Relaxed structures from a DFT study of an O vacancy near the interface of HfO2/SiO2 on Si(001)

They can include metastable forms and reference structures, such as a clean host or a free molecule. Learned potentials proposed many of the starting structures, and made any amorphous part.

A periodic cell (H4Hf33O129Si122, charge +2), relaxed in HSE06:
288
Lattice="10.8885 0 0 0 10.8885 0 1.0762 -0.3654 37.9438" pbc="T T T"
O 2.872 2.68 0.077
O 8.316 8.041 0.17
Si 4.011 3.833 0.3
Si 9.437 9.213 0.313
Si 1.614 1.684 0.381
Si 1.97 6.992 0.371
Si 4.082 9.315 0.405
Si 7.474 1.758 0.505
Si 7.207 6.904 0.517
Si 9.163 3.512 0.577
Si 2.82 -0.004 1.592
Si 5.658 2.734 1.631
Si 0.226 8.092 1.558
Si 2.984 5.409 1.725
Si 5.613 8.128 1.727
Si 8.425 10.865 1.686
Si 0.093 2.697 1.808
Si 8.311 5.314 1.799
Si 4.257 1.326 2.956
Si 9.772 6.733 3.002
Si 1.52 9.486 2.99
Si 7.003 9.516 3.033
Si 6.912 4.042 3.147
Si 1.525 4.092 3.06
Si 4.319 6.747 3.118
Si 9.757 1.241 3.154
Si 5.606 -0.026 4.37
Si 8.336 2.648 4.422
Si 2.908 2.681 4.357
Si 0.195 5.427 4.44
Si 2.898 8.14 4.376
Si 8.382 8.113 4.354
Si 5.625 5.408 4.517
Si 0.227 10.786 4.468
Si 1.582 1.317 5.768
Si 6.967 1.305 5.764
Si 4.231 4.022 5.785
Si 9.711 4.033 5.767
Si 1.555 6.79 5.769
Si 7.036 6.781 5.788
Si 9.716 9.443 5.778
Si 4.266 9.492 5.754
Si 8.345 -0.06 7.098
Si 2.928 -0.035 7.143
Si 5.62 2.672 7.12
Si 11.085 2.672 7.119
Si 2.895 5.416 7.12
Si 8.371 5.396 7.149
Si 5.644 8.137 7.123
Si 11.076 8.104 7.146
Si 4.295 1.325 8.508
Si 9.7 1.304 8.461
Si 6.979 4.027 8.482
Si 1.546 4.06 8.477
Si 4.278 6.755 8.477
Si 9.727 6.753 8.522
Si 1.552 9.473 8.483
Si 7.011 9.491 8.491
Si 11.039 -0.077 9.813
Si 2.938 2.731 9.824
Si 8.332 2.653 9.834
Si 5.63 5.391 9.844
Si 2.934 8.126 9.84
Si 5.676 -0.029 9.853
Si 11.083 5.39 9.869
Si 8.352 8.122 9.865
Si 1.544 1.324 11.058
Si 9.67 4.03 11.18
Si 1.57 6.768 11.204
Si 6.971 6.759 11.207
Si 4.337 9.48 11.183
Si 7.012 1.306 11.271
Si 4.301 4.054 11.259
Si 9.693 9.483 11.253
Si 2.95 0.03 12.386
Si 11.045 2.601 12.419
Si 5.664 2.679 12.64
Si 8.324 5.406 12.558
Si 2.952 5.466 12.593
Si 5.666 8.127 12.616
Si 11.096 8.12 12.566
Si 8.317 -0.09 12.68
Si 1.516 3.988 13.695
Si 1.656 9.553 13.738
Si 4.267 1.259 13.907
Si 9.769 1.272 13.92
Si 9.715 6.76 13.916
Si 7.003 4.066 14.017
Si 4.243 6.868 14.04
Si 6.992 9.427 14.132
Si 2.615 2.462 15.043
Si 0.551 0.139 15.148
Si 10.914 5.122 15.05
Si 8.713 2.913 15.188
Si 3.28 8.733 15.205
Si 5.09 10.352 15.211
Si 5.851 5.719 15.297
Si 8.227 7.798 15.444
O 1.557 1.346 15.596
O 9.826 4.029 15.682
O 7.05 6.72 15.771
H 0.809 5.749 16.138
O 3.05 3.263 16.399
O 8.167 2.147 16.538
H 5.363 -0.107 16.614
O 11.204 10.221 16.568
O 5.126 5.344 16.717
O 2.513 8.644 16.695
O 8.901 8.06 16.944
Si 1.293 9.335 17.521
Si 2.574 3.343 17.931
O 6.45 3.478 17.943
Si 7.853 2.68 18.021
O 10.03 5.892 17.997
O 1.055 3.945 18.064
Si 5.293 4.589 18.111
Si 9.8 7.484 18.163
O 11.237 8.213 18.212
O 9.201 3.462 18.519
O 2.631 1.877 18.594
O 3.805 4.166 18.629
Si 10.493 4.465 18.608
O 1.935 10.226 18.725
O 7.494 1.501 19.055
O 5.915 5.508 19.309
Si 2.03 0.732 19.526
O 9.059 7.726 19.635
O 11.421 1.235 19.949
O 6.643 10.092 20.057
O 10.719 4.693 20.198
Si 7.515 0.558 20.339
O 9.095 0.235 20.594
Si 6.343 5.153 20.815
O 2.892 0.585 20.897
Si 10.382 1.015 21.128
O 7.797 4.552 21.166
Si 9.239 7.969 21.216
Hf 5.992 8.757 21.309
O 5.257 4.127 21.49
O 6.323 6.629 21.515
O 7.035 1.205 21.742
O 10.362 8.957 21.66
Hf 9.717 4.442 21.782
O 3.247 5.748 21.767
O 4.124 8.249 21.904
O 10.024 2.398 21.983
O 7.862 8.484 22.022
O 9.387 6.561 22.097
O 2.805 3.154 22.235
O 1.542 7.692 22.231
Si 3.876 4.345 22.253
O 11.074 0.296 22.424
Si 3.015 7.198 22.41
O 5.518 10.168 22.69
Hf 3.08 1.06 22.782
O 11.268 4.777 23.151
Hf 0.705 9.258 23.158
Hf 7.584 6.617 23.271
O 2.615 9.979 23.347
Hf 6.561 0.798 23.617
O 4.876 1.892 23.579
O 1.576 1.828 23.834
O 3.85 4.531 23.933
O 6.449 5.036 23.851
Hf 10.418 1.544 24.032
O 8.85 4.871 23.96
O 5.881 7.619 24.023
O 8.376 1.948 24.076
O 3.362 7.209 24.089
Hf 1.802 3.845 24.222
Hf 4.445 9.176 24.169
Hf 10.461 6.087 24.619
O 8.756 7.461 24.723
O 11.461 7.906 24.712
O 10.486 10.606 24.837
Hf 7.511 3.613 24.956
Hf 5.017 5.973 24.979
O 6.059 10.154 25.142
O 3.62 0.458 25.178
O 10.99 3.072 25.348
O 1.394 5.547 25.399
O 6.498 1.697 25.612
Hf 4.475 2.303 25.673
O 5.635 4.106 25.972
O 2.662 3.135 26.052
Hf 2.109 7.375 26.06
O 3.63 8.838 26.054
O 6.667 6.498 26.326
O 9.909 6.075 26.541
O 3.769 6.122 26.569
Hf 8.43 7.529 26.716
O 8.06 3.841 26.823
O 1.351 0.794 26.911
O 8.293 9.695 26.863
Hf 10.373 10.401 26.884
Hf 2.967 10.555 26.931
Hf 6.561 -0.087 27.001
O 1.253 9.199 26.951
O 9.834 1.45 27.119
Hf 0.96 2.741 27.233
O 4.559 1.216 27.414
Hf 6.568 5.024 27.741
O 10.052 8.022 27.985
O 1.8 6.847 28.068
O 10.437 3.985 28.214
O 7.167 1.382 28.266
Hf 8.868 2.643 28.348
O 4.854 3.872 28.417
O 8.156 6.195 28.417
Hf 3.363 5.52 28.49
O 2.261 3.828 28.638
O 5.524 10.068 28.615
Hf 10.098 5.961 28.709
O 5.334 6.316 28.773
O 10.54 10.367 28.936
Hf 0.848 8.621 29.047
O 2.759 9.717 28.956
Hf 5.56 2.248 29.166
O 0.883 1.821 29.35
O 7.278 3.696 29.367
O 3.952 1.325 30.054
Hf 4.247 10.097 30.101
O 11.103 7.037 30.155
O 9.205 2.095 30.281
Hf 2.321 2.697 30.331
O 7.059 7.934 30.441
O 3.488 5.875 30.473
Hf 10.818 0.506 30.658
O 9.486 4.852 30.744
Hf 5.528 6.68 30.674
O 11.674 9.507 30.961
O 4.567 8.386 31.069
O 5.827 2.864 31.21
Hf 7.951 3.401 31.34
O 1.124 4.069 31.352
O 1.727 1.205 31.722
Si 7.599 8.543 31.821
O 3.499 3.662 31.91
Si 10.595 4.671 31.893
O 6.856 5.365 31.873
O 7.283 10.137 31.975
O 9.112 8.144 32.051
Hf 11.058 8.038 32.21
O 9.698 0.202 32.25
Hf 2.477 5.465 32.341
O 2.31 7.503 32.38
O 3.357 10.109 32.385
O 7.687 1.861 32.521
Si 4.804 2.897 32.496
O 11.205 5.961 32.632
Si 8.194 0.359 32.799
Si 2.798 0.664 32.856
O 4.228 1.443 32.866
O 4.781 6.307 32.884
O 9.867 3.644 32.956
O 6.635 7.816 32.992
Hf 3.899 8.282 33.139
Si 6.428 6.179 33.236
O 5.369 3.612 33.84
O 11.088 8.846 33.991
O 2.08 0.721 34.277
O 2.539 5.372 34.277
O 7.97 0.089 34.386
O 7.278 5.748 34.499
Si 10.051 3.394 34.647
O 3.38 7.758 34.934
O 11.564 2.83 34.956
O 8.849 2.427 35.051
O 9.685 4.849 35.233
O 9.261 7.421 35.228
O 3.467 2.64 35.278
O 6.177 1.752 35.39
Si 2.007 1.912 35.4
Si 5.073 2.957 35.36
Si 2.432 6.503 35.444
Si 10.719 8.166 35.404
Si 7.747 1.291 35.462
Si 8.563 5.998 35.52
O 11.799 6.99 35.632
O 5.393 3.887 36.643
O 10.785 9.197 36.656
O 1.905 1.223 36.846
O 8.104 0.835 36.947
O 2.809 5.867 36.871
O 7.909 5.902 36.977
H 5.795 9.507 37.12
H 10.688 3.556 37.169
O 4.075 7.814 37.87

A periodic cell (H4Hf33O129Si122, charge +2), relaxed in HSE06:
288
Lattice="10.8885 0 0 0 10.8885 0 1.0762 -0.3654 37.9438" pbc="T T T"
O 2.858 2.701 0.106
O 8.293 8.059 0.181
Si 4.004 3.85 0.304
Si 9.413 9.232 0.32
Si 1.6 1.713 0.429
Si 1.937 6.997 0.397
Si 4.049 9.32 0.4
Si 7.461 1.782 0.533
Si 7.176 6.93 0.529
Si 9.151 3.535 0.601
Si 2.807 0.01 1.599
Si 5.645 2.76 1.645
Si 0.203 8.117 1.569
Si 8.416 -0.001 1.7
Si 2.978 5.427 1.735
Si 5.591 8.159 1.735
Si 0.078 2.729 1.841
Si 8.29 5.342 1.804
Si 4.244 1.347 2.959
Si 9.752 6.759 3.007
Si 1.503 9.508 2.995
Si 6.987 9.543 3.038
Si 1.517 4.122 3.076
Si 4.305 6.772 3.123
Si 9.743 1.263 3.169
Si 6.898 4.07 3.154
Si 5.595 0.002 4.372
Si 2.898 2.703 4.359
Si 8.323 2.677 4.423
Si 0.183 5.46 4.442
Si 8.366 8.139 4.356
Si 2.884 8.166 4.375
Si 5.614 5.436 4.52
Si 0.219 10.811 4.473
Si 4.255 9.518 5.748
Si 1.573 1.342 5.767
Si 6.955 1.335 5.76
Si 4.221 4.047 5.78
Si 9.701 4.061 5.761
Si 1.543 6.821 5.767
Si 7.025 6.808 5.787
Si 9.705 9.469 5.774
Si 2.921 -0.008 7.137
Si 8.338 -0.027 7.086
Si 5.611 2.7 7.113
Si 11.076 2.702 7.108
Si 2.888 5.447 7.107
Si 8.364 5.424 7.141
Si 11.068 8.135 7.14
Si 5.634 8.167 7.115
Si 9.692 1.336 8.447
Si 4.29 1.349 8.497
Si 1.54 4.091 8.457
Si 6.97 4.057 8.468
Si 4.269 6.785 8.465
Si 9.72 6.783 8.509
Si 1.545 9.502 8.474
Si 7.006 9.522 8.471
Si 5.674 -0.008 9.836
Si 11.033 -0.045 9.795
Si 8.322 2.684 9.815
Si 2.936 2.766 9.796
Si 5.626 5.425 9.828
Si 11.085 5.423 9.847
Si 2.93 8.156 9.83
Si 8.346 8.158 9.842
Si 1.545 1.359 11.024
Si 9.665 4.07 11.142
Si 7.006 1.33 11.246
Si 4.293 4.086 11.233
Si 1.567 6.798 11.189
Si 6.967 6.801 11.181
Si 4.343 9.5 11.172
Si 9.685 9.515 11.229
Si 2.961 0.072 12.346
Si 11.038 2.638 12.368
Si 8.336 5.461 12.516
Si 11.09 8.156 12.54
Si 5.657 2.708 12.602
Si 2.953 5.496 12.574
Si 5.666 8.142 12.618
Si 8.309 -0.065 12.655
Si 1.498 4.022 13.648
Si 1.668 9.587 13.681
Si 4.264 1.296 13.88
Si 9.771 1.31 13.862
Si 7.013 4.109 13.938
Si 9.71 6.808 13.903
Si 4.249 6.866 14.049
Si 6.992 9.458 14.124
Si 2.595 2.499 14.99
Si 10.913 5.162 15.016
Si 0.55 0.173 15.076
Si 8.713 2.966 15.1
Si 3.285 8.76 15.152
Si 5.084 10.387 15.182
Si 5.877 5.699 15.287
Si 8.217 7.826 15.449
O 1.551 1.372 15.562
O 9.818 4.069 15.631
O 7.039 6.744 15.75
H 0.793 5.781 16.12
O 3.022 3.363 16.312
O 8.113 2.209 16.424
O 11.153 10.207 16.459
H 5.34 -0.08 16.591
O 2.504 8.675 16.631
O 5.27 5.2 16.72
O 8.861 8.061 16.971
Si 1.248 9.337 17.417
Si 2.562 3.393 17.848
Si 7.905 2.61 17.959
O 1.064 4.023 18.028
O 9.99 5.895 18.043
O 6.441 3.29 18.107
Si 5.346 4.481 18.139
O 11.245 8.186 18.115
Si 9.797 7.493 18.165
O 2.549 1.885 18.4
O 9.221 3.443 18.436
O 3.821 4.123 18.598
Si 10.488 4.46 18.598
O 1.812 10.258 18.624
O 7.791 1.283 18.859
O 5.958 5.422 19.325
Si 1.968 0.773 19.371
O 9.159 7.796 19.673
O 11.404 1.331 19.916
O 6.782 10.018 20
Si 7.653 0.481 20.223
O 10.702 4.593 20.2
O 9.185 0.19 20.741
O 2.918 0.602 20.666
Si 6.37 5.076 20.841
Si 10.482 1.016 21.175
O 7.821 4.456 21.194
Hf 6.019 8.682 21.213
Si 9.295 7.973 21.266
O 7.036 1.313 21.479
O 5.263 4.064 21.512
O 6.371 6.562 21.523
O 4.142 8.167 21.545
Hf 9.737 4.41 21.819
O 3.272 5.73 21.76
O 10.358 8.973 21.845
O 7.883 8.433 22.022
O 10.055 2.325 22.131
O 9.436 6.527 22.085
O 2.72 3.188 22.182
Si 3.861 4.319 22.237
O 1.622 7.697 22.231
Si 3.119 7.224 22.334
O 11.423 0.338 22.355
Hf 2.901 1.04 22.553
O 5.547 10.09 22.567
O 11.302 4.74 23.178
Hf 0.841 9.23 23.208
Hf 6.421 0.867 23.265
Hf 7.619 6.648 23.275
O 4.628 1.707 23.375
O 2.788 9.989 23.354
O 6.464 5.066 23.838
O 3.883 4.498 23.918
O 8.886 4.805 23.928
O 1.707 1.823 23.976
O 3.508 7.278 24.01
Hf 10.577 1.486 24.118
O 5.979 7.672 24.084
Hf 1.868 3.848 24.237
Hf 4.592 9.318 24.323
O 8.472 1.537 24.357
Hf 10.519 6.058 24.625
O 8.839 7.381 24.729
O 11.55 7.873 24.753
O 10.728 10.517 24.798
O 6.421 10.321 24.895
Hf 7.479 3.682 24.96
Hf 5.067 5.995 24.992
O 6.367 1.948 25.156
O 3.903 0.267 25.343
O 11.021 3.009 25.425
O 1.458 5.525 25.401
Hf 4.422 2.2 25.738
O 5.644 4.119 26.009
Hf 7.681 0.449 26.091
O 2.7 3.175 26.083
Hf 2.221 7.323 26.091
O 3.778 8.765 26.135
O 6.727 6.415 26.346
O 9.953 5.982 26.543
O 3.826 6.071 26.577
O 8.566 9.555 26.597
Hf 8.483 7.436 26.722
O 8.08 3.77 26.802
O 1.393 0.743 26.928
O 9.58 1.145 26.928
Hf 10.551 10.171 26.874
O 1.421 9.104 27.006
Hf 3.061 10.491 27.071
Hf 1.072 2.717 27.278
O 4.336 1.284 27.533
O 7.1 1.343 27.782
Hf 6.554 4.905 27.803
O 10.163 7.952 27.965
O 1.89 6.794 28.078
O 10.405 3.842 28.177
Hf 8.853 2.489 28.308
O 8.217 6.1 28.446
O 4.876 3.823 28.486
Hf 3.473 5.447 28.526
O 2.216 3.853 28.67
Hf 10.138 5.854 28.704
O 5.401 6.291 28.818
O 10.651 10.285 28.897
O 2.97 9.669 29.006
Hf 0.969 8.505 29.087
Hf 5.54 1.916 29.156
O 11.718 1.803 29.333
O 7.3 3.466 29.313
O 5.738 -0.008 29.749
O 3.717 1.457 30.105
O 9.156 1.918 30.222
O 11.145 6.948 30.156
Hf 2.23 2.737 30.368
O 7.037 7.958 30.414
O 3.483 5.912 30.496
Hf 4.113 10.278 30.498
Hf 10.809 0.445 30.636
Hf 5.5 6.737 30.726
O 9.46 4.753 30.761
O 11.744 9.456 30.952
O 5.813 2.777 31.228
O 4.569 8.44 31.225
Hf 7.897 3.304 31.308
O 1.077 4.093 31.441
O 1.628 1.193 31.771
Si 7.607 8.512 31.808
O 3.474 3.684 31.919
O 6.797 5.296 31.858
Si 10.535 4.677 31.959
O 9.128 8.1 31.966
O 7.315 10.073 32.108
Hf 11.049 8.032 32.234
O 9.736 0.121 32.258
Hf 2.451 5.461 32.373
O 2.287 7.492 32.439
O 7.757 1.814 32.543
Si 4.765 2.874 32.476
O 3.238 10.11 32.561
O 11.135 5.986 32.675
Si 8.246 0.308 32.848
Si 2.674 0.697 32.946
O 4.127 1.436 32.862
O 9.842 3.652 33.032
O 4.758 6.295 32.95
O 6.681 7.718 32.956
Si 6.414 6.108 33.236
Hf 3.86 8.254 33.234
O 5.336 3.569 33.835
O 11.046 8.842 34.008
O 2.475 5.357 34.311
O 8.04 0.099 34.446
O 1.969 0.768 34.359
O 7.259 5.691 34.509
Si 10.02 3.43 34.712
O 11.535 2.89 35.041
O 3.324 7.725 35.017
O 8.816 2.47 35.127
O 9.198 7.442 35.238
O 3.445 2.635 35.311
O 9.665 4.884 35.302
O 6.16 1.728 35.395
Si 5.057 2.938 35.363
Si 10.665 8.168 35.421
Si 7.741 1.3 35.499
Si 1.963 1.963 35.474
Si 8.517 6.011 35.542
Si 2.359 6.476 35.49
O 11.731 6.981 35.664
O 5.386 3.877 36.64
O 10.749 9.212 36.661
O 1.868 1.261 36.911
O 2.735 5.843 36.919
O 8.072 0.846 36.99
O 7.846 5.941 36.995
H 5.754 9.505 37.108
H 10.688 3.582 37.201
O 4.047 7.809 37.879

A periodic cell (H4Hf33O129Si122, charge +1, net moment 1 μB), relaxed in HSE06:
288
Lattice="10.8885 0 0 0 10.8885 0 1.0762 -0.3654 37.9438" pbc="T T T"
O 2.857 2.728 0.136
O 8.321 8.111 0.187
Si 4.029 3.855 0.302
Si 9.456 9.271 0.271
Si 1.593 1.741 0.425
Si 1.994 7.058 0.391
Si 4.093 9.389 0.424
Si 7.193 6.985 0.497
Si 7.5 1.801 0.572
Si 9.167 3.574 0.618
Si 2.818 0.054 1.615
Si 0.233 8.153 1.552
Si 8.472 0.018 1.711
Si 5.666 2.778 1.66
Si 3.018 5.463 1.723
Si 5.626 8.2 1.745
Si 8.295 5.389 1.792
Si 0.096 2.766 1.855
Si 4.263 1.376 2.977
Si 9.775 6.793 2.994
Si 1.524 9.534 3.001
Si 7.028 9.573 3.047
Si 1.553 4.158 3.072
Si 4.339 6.802 3.126
Si 9.777 1.291 3.187
Si 6.92 4.104 3.156
Si 5.622 0.025 4.38
Si 2.921 2.737 4.372
Si 8.344 2.704 4.429
Si 0.205 5.489 4.436
Si 2.908 8.188 4.379
Si 8.397 8.164 4.364
Si 5.638 5.464 4.531
Si 0.248 10.835 4.49
Si 1.601 1.369 5.781
Si 6.977 1.361 5.771
Si 4.245 4.076 5.795
Si 9.728 4.086 5.766
Si 1.563 6.843 5.773
Si 7.053 6.832 5.797
Si 4.28 9.538 5.756
Si 9.729 9.493 5.788
Si 2.946 0.012 7.149
Si 8.356 -0.007 7.1
Si 0.208 2.723 7.12
Si 5.632 2.724 7.127
Si 2.903 5.467 7.122
Si 5.656 8.185 7.126
Si 8.388 5.443 7.152
Si 11.089 8.154 7.153
Si 4.311 1.371 8.511
Si 9.712 1.353 8.461
Si 1.558 4.108 8.477
Si 6.996 4.075 8.485
Si 4.289 6.801 8.477
Si 9.742 6.799 8.524
Si 1.567 9.521 8.486
Si 7.024 9.54 8.489
Si 11.052 -0.03 9.812
Si 8.344 2.697 9.835
Si 2.951 2.776 9.819
Si 5.643 5.437 9.843
Si 2.947 8.171 9.842
Si 5.69 0.014 9.854
Si 11.096 5.434 9.869
Si 8.364 8.17 9.859
Si 1.56 1.368 11.053
Si 9.685 4.071 11.176
Si 1.584 6.809 11.202
Si 6.984 6.807 11.199
Si 4.352 9.522 11.182
Si 9.704 9.526 11.248
Si 7.025 1.347 11.269
Si 4.313 4.096 11.253
Si 2.963 0.072 12.38
Si 11.061 2.641 12.413
Si 8.337 5.452 12.544
Si 5.673 2.717 12.633
Si 2.965 5.504 12.588
Si 5.679 8.166 12.614
Si 11.106 8.162 12.558
Si 8.328 -0.052 12.676
Si 1.532 4.025 13.691
Si 1.669 9.591 13.727
Si 4.28 1.295 13.904
Si 9.787 1.307 13.906
Si 9.727 6.799 13.905
Si 7.014 4.111 13.992
Si 4.257 6.902 14.033
Si 7.004 9.464 14.132
Si 2.625 2.494 15.04
Si 10.929 5.163 15.04
Si 0.561 0.169 15.142
Si 8.724 2.957 15.15
Si 3.287 8.761 15.194
Si 5.098 10.384 15.209
Si 5.861 5.746 15.289
Si 8.238 7.827 15.435
O 1.565 1.376 15.585
O 9.836 4.069 15.652
O 7.058 6.752 15.755
H 0.821 5.789 16.131
O 3.06 3.288 16.395
O 8.157 2.187 16.481
H 5.368 -0.075 16.611
O 11.214 10.241 16.554
O 5.142 5.356 16.703
O 2.509 8.649 16.671
O 8.917 8.077 16.927
Si 1.299 9.349 17.51
Si 2.582 3.357 17.93
O 6.454 3.486 17.936
Si 7.86 2.688 17.98
O 1.062 3.957 18.05
O 10.043 5.901 17.979
Si 5.305 4.605 18.106
Si 9.804 7.492 18.155
O 11.238 8.231 18.198
O 9.21 3.464 18.474
O 2.651 1.888 18.582
O 3.814 4.187 18.617
Si 10.497 4.472 18.602
O 1.967 10.236 18.694
O 7.511 1.454 18.944
O 5.93 5.529 19.29
Si 2.057 0.735 19.516
O 9.037 7.727 19.605
O 11.443 1.224 19.918
O 6.665 10.054 19.976
Si 7.537 0.523 20.238
O 10.715 4.691 20.185
O 9.116 0.21 20.495
Si 6.37 5.152 20.794
O 2.918 0.574 20.877
Si 10.385 0.989 21.081
O 7.815 4.519 21.109
Si 9.225 7.954 21.193
Hf 6.009 8.762 21.277
O 5.283 4.126 21.46
O 6.36 6.624 21.501
O 7.055 1.204 21.62
O 10.38 8.912 21.606
O 3.267 5.736 21.705
Hf 9.719 4.421 21.784
O 10.029 2.376 21.922
O 4.159 8.223 21.896
O 7.867 8.508 22.01
O 9.35 6.542 22.052
O 2.847 3.135 22.212
Si 3.9 4.344 22.224
O 1.568 7.675 22.175
O 11.027 0.245 22.378
Si 3.034 7.172 22.382
O 5.448 10.229 22.576
Hf 3.128 1.02 22.777
O 11.289 4.764 23.122
Hf 0.704 9.212 23.128
Hf 7.595 6.604 23.278
O 2.6 9.943 23.3
Hf 6.582 0.838 23.496
O 4.909 1.934 23.565
O 1.574 1.784 23.741
O 3.864 4.561 23.886
O 8.87 4.841 23.936
O 6.486 5.007 23.862
Hf 10.422 1.511 23.983
O 8.393 1.965 24.012
O 5.906 7.601 24.029
O 3.377 7.194 24.053
Hf 4.465 9.174 24.111
Hf 1.838 3.799 24.172
Hf 10.476 6.014 24.647
O 8.777 7.41 24.727
O 11.474 7.828 24.665
O 10.526 10.574 24.791
O 6.213 10.155 24.92
Hf 7.529 3.611 25.012
Hf 5.05 5.934 24.994
O 3.712 0.363 25.065
O 10.999 3.044 25.277
O 1.407 5.48 25.405
O 6.576 1.681 25.548
Hf 4.527 2.242 25.672
O 2.7 2.992 25.914
O 5.615 4.04 25.974
Hf 2.16 7.319 26.009
O 3.704 8.783 26.012
O 6.683 6.401 26.382
O 3.762 6.034 26.507
O 9.871 5.981 26.559
Hf 6.736 -0.075 26.744
Hf 8.447 7.465 26.718
O 8.397 9.657 26.754
Hf 10.443 10.38 26.842
O 1.398 0.75 26.869
O 7.999 3.812 26.906
O 1.286 9.145 26.868
Hf 3.007 10.493 26.877
O 9.862 1.416 27.069
Hf 0.944 2.697 27.182
O 4.693 0.974 27.331
Hf 6.536 4.977 27.917
O 10.073 7.944 27.965
O 1.948 6.905 28.052
O 7.229 1.218 28.216
O 10.405 3.924 28.199
O 2.242 3.815 28.319
Hf 8.871 2.542 28.392
O 4.915 3.791 28.526
Hf 3.407 5.488 28.496
O 8.12 6.188 28.511
Hf 10.049 5.87 28.763
O 5.226 6.523 28.807
O 2.831 9.724 28.85
O 10.624 10.327 28.904
Hf 0.9 8.542 28.974
Hf 5.578 1.956 29.241
O 0.928 1.894 29.356
O 7.311 3.535 29.416
Hf 5.624 8.465 29.416
O 5.363 10.577 29.673
O 3.702 1.573 29.893
O 11.118 6.986 30.108
Hf 2.336 3.038 30.219
O 9.282 1.919 30.267
O 7.297 8.324 30.272
O 2.874 5.169 30.369
Hf 3.531 10.456 30.544
Hf 10.892 0.525 30.593
O 9.577 4.712 30.738
O 4.386 8.556 30.912
O 1.009 9.418 30.878
O 5.856 2.549 31.254
Hf 7.945 3.3 31.414
O 1.941 0.913 31.618
O 1.066 3.748 31.686
Si 7.71 8.478 31.843
O 3.525 3.461 32.045
Si 10.589 4.566 31.983
O 9.187 7.937 32.035
O 7.074 4.975 32.072
Hf 11.177 7.936 32.141
O 9.883 0.123 32.271
O 2.411 7.281 32.281
O 7.468 10.013 32.255
Si 4.829 2.661 32.526
Hf 2.531 5.253 32.472
O 7.832 1.751 32.61
O 11.245 5.888 32.616
O 6.545 7.642 32.687
O 3.208 9.906 32.711
Si 8.407 0.285 32.913
O 4.239 1.183 32.875
O 4.744 6.036 32.945
Si 2.736 0.539 33.019
Hf 4.046 8.018 33.025
O 9.76 3.659 33.073
Si 6.395 6.009 33.076
O 5.424 3.363 33.863
O 11.148 8.759 33.927
O 1.901 0.83 34.323
O 2.452 5.259 34.418
O 8.232 0.094 34.525
O 7.178 5.909 34.493
Si 9.974 3.475 34.746
O 3.407 7.665 34.847
O 11.502 2.932 35.076
O 8.789 2.521 35.228
O 9.243 7.495 35.227
O 3.475 2.569 35.325
O 9.602 4.941 35.292
Si 5.102 2.825 35.393
Si 10.731 8.172 35.37
O 6.191 1.601 35.499
Si 1.943 1.997 35.465
Si 8.463 6.1 35.485
Si 2.429 6.492 35.464
Si 7.801 1.267 35.556
O 11.808 7.016 35.697
O 5.43 3.814 36.638
O 10.793 9.236 36.614
O 1.856 1.294 36.912
O 2.834 5.917 36.917
O 8.147 0.815 37.05
O 7.835 6.033 36.971
H 10.709 3.618 37.221
H 5.813 9.59 37.151
O 4.088 7.889 37.892
